DFT results

compound & system & functional & remark & result \\
\hline
F migration toward the Si/Ti-terminated (210) face of TiSi from just beneath it & axes b < c < a, the most weakly bound atom of an adsorbed layer of 5.1 F atoms/nm² (5 per cell), with the others left on the surface, from its most stable site 2.15 to 4.3 Å deep to that up to 2.15 Å deep & rev-vdW-DF2 + harmonic transition-state theory & not checked against measurements & decadic logarithm of the 200 °C rate coefficient in s⁻¹ 3.6; decadic logarithm of the 300 °C rate coefficient in s⁻¹ 5.3; decadic logarithm of the 400 °C rate coefficient in s⁻¹ 6.4 \\
inward migration of atomic boron at the (110) surface of rhodium & from the most stable adsorbed state of B to its most stable absorbed state at depth ≤ 2.15 Å, at 1.6 atoms/nm² & rev-vdW-DF2 + harmonic transition-state theory & not checked against measurements & decadic logarithm of the 200 °C rate coefficient in s⁻¹ 6.1; decadic logarithm of the 300 °C rate coefficient in s⁻¹ 7.3; decadic logarithm of the 400 °C rate coefficient in s⁻¹ 8.1 \\
amorphous GeSe & reaction Ge-Se + H2O → Ge-OH + H-Se of one molecule with one Ge-Se bond, at one 2.37 Å bond picked as typical, with the attacked Ge bonded to 2 Se and 2 Ge, and the leaving Se to 2 Ge at an angle of 107° to the bond & transition-state theory on r2SCAN+rVV10 & not checked against measurements; a learned potential made the glass; other bonds change too; may be several orders of magnitude too high; the highest of 2 saddles; includes the molecule's move from another atom, where it may react more easily; no tunnelling or back reaction & log₁₀ of the elementary-step rate constant in s⁻¹ once the molecule has reached the bond, at 25 °C -3.6 \\